Calculated properties

Within HSE06, Ga vacancy (V_Ga) near the heterojunction of pseudomorphic In0.5Ga0.5As with InP(001) (distance from interface 1 into In0.5Ga0.5As = 2.3 Å, 4 bonds to As) (remark: one site in one model; the defect moves or rebonds away from this site; this method missed its lab check) is found to have a one third of the trace of the 115In hyperfine tensor A, atom with the most spin, charge state 0 of 3578.4 MHz.
an O vacancy near the interface of Al-doped HfO2/SiO2 on Si(001) (0.8 Å into the amorphous SiO2 from interface 2, the first interface of SiO2 with HfO2, total charge 0, reaction: Si-Si + H2 → Si-H + H-Si) was studied in r2SCAN (remark: one path at one site in one model; may include a change elsewhere in the stack; not checked against measurements), where its forward reaction barrier equals 2.64 eV, its activation energy of the reverse reaction equals 2.86 eV and its reaction energy equals -0.23 eV.
A Cl atom (bonded to Si; accepting 2 H bonds from N; one of 2 alike) of intact adsorbed SiCl4 on AlN(10-10) with one NH2 on each surface Al atom and one H on each surface N atom (adsorbed at a surface density of 1.08 × 10¹⁴ per cm²) was studied in HSE06 ΔSCF on r²SCAN+rVV10 geometries (remark: not checked against measurements), where its Cl 2p3/2 XPS chemical shift referenced to the Cl atom bonded to Si in the free SiCl4 molecule equals -4.31 eV.
Within ωB97M-V/C-PCM//B3LYP-D4, the Si-O bond-breaking step in wet etching of SiO2 (modeled by the Si(OSiH3)(OH)2-OSiH3 cluster) by liquid water (associative route in pure H₂O, 6 explicit waters in addition to the reactants) (remark: this method missed its lab check) is found to have an overall free-energy barrier ΔG‡ (25 °C, largest climb from the reactants or any earlier minimum) of 81.6 kJ/mol and a log10 of the Eyring rate constant per bond (s⁻¹) in pure water at 25 °C of -1.5.
Within transition-state theory on r²SCAN+rVV10, a single Cu adatom on 1.5% biaxially tensile-strained Al(111) (remark: not checked against measurements; only a scale, as the barrier is under 3 kT) is found to have a rate constant k_hop(25 °C) per path, easiest direction of 8.6e+11 s⁻¹, a rate constant k_hop(100 °C) per path, easiest direction of 1.1e+12 s⁻¹, a rate constant k_hop(250 °C) per path, easiest direction of 1.4e+12 s⁻¹ and a rate constant k_hop(400 °C) per path, easiest direction of 1.7e+12 s⁻¹.
Within rev-vdW-DF2 on r²SCAN+rVV10 geometries, one NH3 molecule on free-standing monolayer 1H-MoS2 with a hole of one ring (three Mo and three S columns) (remark: r2SCAN+rVV10 missed its lab check on the few such cases measured; the empty sheet may be in a higher spin state; one such state, which may not be the lowest) is found to have an energy with respect to the free gas in the chemisorbed configuration of -2.00 eV.
Within r2SCAN, Se(Si)-S(Si) in c-silicon (spin magnetic moments of 1 and 0 μB in charge states +1 and 0, respectively) (remark: depends on the cell's size) is found to have a ΔQ (+1/0) of 0.45 amu^½ Å and a max. atomic displacement, +1/0 of 0.02 Å.
Cl on C's site next to vanadium (V, which isn't a vacancy) on Si's site in 4H-SiC [P63mc] (on the hexagonal site of C and the hexagonal site of Si, net spin 2 μB at charge 0 and 3 μB at charge -1, in a metastable form at charge 0) was studied in HSE06 (remark: the spin is unsure; depends on the cell's size), where its ΔQ (0/-1) equals 1.01 amu^½ Å and its max. atomic displacement, 0/-1 equals 0.14 Å.